Computed values

Zr3SnC [Cmcm]; r²SCAN; bulk modulus 133 GPa
Ca3Co4O9 [P1]; r²SCAN+U; mean electron mass 29.00 m_e
Zr3Ti2Ga3 [P63/mcm, no. 193]; r²SCAN; mean interband ε2 from 800 to 2500 nm 31
CsNa2AuO2 [Pnnm]; r²SCAN shifted to the HSE06 gap; onset of direct absorption at 1 per μm 3.45 eV; calculated onset above band gap 0.26 eV; onset of direct absorption at 10 per μm 3.96 eV; direct absorption at 589 nm 0.00 per μm; efficiency of an ideal solar cell 0.5 μm thick by direct absorption 1.5 %